With DFT-HSE06, we obtain for ordered BeTe$_{0.6}$Se$_{0.4}$ (space group C2, no. 5) a theoretical bandgap of 2.86 eV.

With DFT-HSE06, we obtain for Nb$_{3}$AsSe$_{3}$ (space group P6$_{3}$/m, no. 176) a theoretical bandgap of 0.00 eV.

With DFT-HSE06, we obtain for vacancy-ordered double perovskite K2TiCl6 (space group Fm-3m) a theoretical bandgap of 3.39 eV.

Calculations on Ge$_{3}$As$_{2}$Se$_{6}$ (space group R$\bar{3}$m, no. 166) with optB86b-vdW yield a theoretical bandgap of 0.39 eV.